Simulation summary

amorphous-phase Ga<sub>2</sub>O<sub>3</sub>, O atom (bonded to 4 Ga; to 3 Ga without the defect; 1.74 Å from the defect) at an O vacancy (charge +2; the missing O was bonded to 3 Ga; nearest metals Ga at 1.8 Å, Ga at 2.1 Å, Ga at 2.4 Å, Ga at 2.8 Å and Ga at 3.3 Å) by r²SCAN (remark: such values missed their lab check; a learned potential made the glass; the structure isn't a minimum in HSE06; includes a lasting rearrangement of the glass) -> quadrupole coupling C_Q of ¹⁷O 3.28 MHz, field-gradient asymmetry η 0.69
inward diffusion of O at the Cu(100) surface, the most weakly bound atom of an adsorbed layer of 5.1 O atoms/nm² (3 per cell), with the others left on the surface, from its most stable site up to 2.15 Å deep to that 2.15 to 4.3 Å deep by BEEF-vdW on rescaled rev-vdW-DF2 geometries (remark: not checked against measurements; not the effective barrier, as the route passes a lower minimum that would trap the atom) -> energy of the saddle point relative to the starting site (without zero-point energy) 0.80 eV